| crystal | space group | system | method | offset Δr(N) from the lattice site [Å] |
|---|---|---|---|---|
| NiSi | Pnma | pair of off-center substitutional N atoms on Ni sites, MnP prototype, supercell of 96 sites, d = 2.60 Å, d_site = 2.65 Å, no host neighbours in common, one N next to 3 Si, the other next to 3 Si and 1 Ni | r2SCAN | 1.11 |